Computed values

| Formula | Space group | Method | Result |
|---|---|---|---|
| Zn₆HgTe₇ | R3m, No. 160 | PET-OMAD-S (machine-learned potential) | E_form -0.36 eV/atom |
| Mg2Mn3AlS8 | R-3m | PBEsol | largest single-site spin moment (m_max) 2.195 Bohr magnetons |